## SiH4 adsorbed on Si-terminated MnP-type RhSi(011) (axes b < a < c) precovered with 10.1 F per nm², 1.58 nm² of surface per periodic cell
rev-vdW-DF2 results
remark: the surface itself rearranges; the layer rearranges into a lower form than its reference; an adsorbed state may be short-lived; it may split as it lands; may include a further rebuilding of the surface
shortest bond from adsorbate H to surface Rh: 1.89 Å
longest Si-H bond length within the adsorbate: 1.58 Å

## H2/Rh(211) (methylcyclopentadienyl precoverage 2.2 nm⁻²), 1.78 nm² of surface per periodic cell
rev-vdW-DF2 results
remark: an adsorbed state may be short-lived; it may split as it lands
shortest bond from adsorbate H to surface Rh: 1.70 Å
H-H bond length within the adsorbate: 0.91 Å